Computed values

formula; case; functional; remark; result
regular Si-Si bond adjacent to the SiO2-on-relaxed-Si0.5Ge0.5(001) interface; 0.7 Å into the Si0.5Ge0.5 from interface 2, total charge +1, reaction: Si-H-Si → Si-Si + H on a nearby anion; HSE06 + transition-state theory with a kT/h prefactor; "one path at one site in one model; not checked against measurements"; "decadic logarithm of the forward rate constant in 1/s, corrected for zero-point energy, at 125 °C -9.3; decadic logarithm of the forward rate constant in 1/s, corrected for zero-point energy, at 400 °C 0.0"
an O dangling bond (backed by two Hf) near the interface of amorphous HfO2 on monolayer MoS2; 1.4 Å into the amorphous HfO2 from interface 2, total charge 0, reaction: O-H + H′2 → O-H′ + HH′; RPBE + transition-state theory with a kT/h prefactor; "one path at one site in one model; not checked against measurements"; "decadic logarithm of the forward rate constant in 1/s, corrected for zero-point energy, at 125 °C -1.7; decadic logarithm of the forward rate constant in 1/s, corrected for zero-point energy, at 400 °C 4.5; decadic logarithm of the ZPVE-corrected rate constant of the reverse reaction in s⁻¹ at 125 °C -2.4; decadic logarithm of the ZPVE-corrected rate constant of the reverse reaction in s⁻¹ at 400 °C 4.1"